Calculated properties

TaW₆ (101̄7) (No. 166) by r²SCAN+D4 → work function Φ 4.81 eV
LuSc₅Au₆Sb₈ (No. 82), temperature: 300 by Boltzmann equation in r²SCAN+rVV10 → orientation-averaged phonon thermal conductivity at room temperature from r²SCAN Boltzmann transport calculations 1.09 W/mK, smallest principal value of the lattice thermal conductivity tensor at room temperature from the Boltzmann transport equation with r²SCAN 1.08 W/mK, max-to-min anisotropy ratio of the phonon thermal conductivity at room temperature from r²SCAN BTE calculations 1.01, mean relative spectral width of the phonon modes at room temperature from Boltzmann transport theory at the r²SCAN level 2.00 %, relative coherence contribution to the lattice thermal conductivity at room temperature (BTE, r2SCAN) 13.00 %
TiMn₂₀Si₇ (No. 148) by r2SCAN meta-GGA → mass density 7.02 g/cm3, formation energy ΔE_cp relative to the most competing phases 68 meV per atom, cohesive energy per atom 3.89 eV/atom, Fermi-level density of states 0.38 per eV per atom
thorium dodecaboride (No. 225) by Meep, on r²SCAN → WGP ER (λ = 365 nm) 21.7 dB, WGP transmission T (λ = 365 nm) 66 %
Cs₄Cd₃Te₇ (No. 8) by r²SCAN+rVV10 → E_f -0.84 eV/atom
Gd₂RhIrB₄ (No. 11) by r²SCAN+rVV10 → E_f -0.75 eV/atom
chalcopyrite MgSnAs₂ (No. 122) by HSE06 hybrid DFT → calculated minimum vertical gap between the valence and conduction bands 1.30 eV, calculated band gap including spin-orbit coupling 1.21 eV
ZnB4N4 (P-3m1) by r²SCAN+rVV10, for the best-conducting or the mean polarisation → ħω at interband Im ε = 1 (best-conducting or mean polarization) 0.38 eV, first plasmon energy E_p (best-conducting or mean polarisation) 1.59 eV
ScRhGe (No. 62) by r2SCAN meta-GGA → total magnetic moment per atom 0.00 Bohr magnetons per atom
Nb₂Be₁₇ (No. 166) by GGA-PBEsol → atomic volume 8.7 Å³ per atom
Lu4Hf3O12 (P-1) by PBE0 → static ε_r 18.4
vanadia (No. 12), temperature: 300 by Boltzmann equation in r²SCAN+U+rVV10 → κ_l,avg (300 K, phonon BTE, r2SCAN+U) 4.73 W/mK, lowest directional κ_L at room temperature (r2SCAN+U, phonon BTE) 0.91 W/mK, phonon thermal conductivity anisotropy factor at room temperature (most over least conductive direction, vdW-corrected r2SCAN+U) 8.6, mean phonon linewidth normalized by frequency (Γ/ω) at room temperature in r2SCAN+U with dispersion corrections 2.7 %, off-diagonal share of the phonon thermal conductivity at room temperature in an r2SCAN+U BTE calculation 9.00 % [measured: V2O5 (Pmmn): thermal conductivity = 4.4 W/(m K) (298 K)]
HfFe₆Sn₆ (No. 191) by r2SCAN meta-GGA → maximum atomic magnetic moment μ_max 2.70 μB, saturation magnetization 0.00 T, modulus of the electron spin polarization P(E_F) 0.00 %, magnetic energy difference ΔE = E_other − E_FM (lowest-energy other order) -10 meV per magnetic atom
calcite-type scandium orthoborate (101̄4) by r²SCAN+rVV10 → surface energy γ 1.15 J/m^2
AuAlGeTe₄ (No. 82) by HSE06+D3 → E_f -0.21 eV/atom
Cu5Al9TiS20 (C2/m), (001) surface by r2SCAN meta-GGA → surface energy γ 0.66 J/m^2
Lu₃VO₇ (No. 12), temperature: 300 by Boltzmann equation in r²SCAN → mean relative phonon linewidth at room temperature (r2SCAN) 2.8 %, relative coherence contribution to the lattice thermal conductivity at room temperature (BTE, r2SCAN) 29.11 %
HfTa₄C₃ (No. 166) by r2SCAN meta-GGA → G-modulus 161 GPa, modulus of elasticity 403 GPa
ZnAl2SiN4 (Pmn21) by r2SCAN meta-GGA → atomic volume 10.3 Å³ per atom
BeAlAsTe (Pmn21) by r2SCAN meta-GGA → total magnetic moment per atom 0.00 Bohr magnetons per atom
TaW₂TcS₈ (No. 63) by an independent-particle absorption spectrum (r²SCAN, shifted to HSE06's gap) → calculated absorption onset relative to the band gap 0.89 eV, birefringence at a wavelength of 589 nm 1.233, refractive index n (λ = 589 nm) 4.04
Cu3GeS4 (Pmn21), (120) surface by r²SCAN+rVV10 → work function Φ 5.66 eV
TiWO₅ (No. 85) by r²SCAN+U → total magnetic moment per atom 0.00 Bohr magnetons per atom
CuSi₂ (No. 225) by r²SCAN, from the Fermi surface → average plasma frequency ω_p 8.84 eV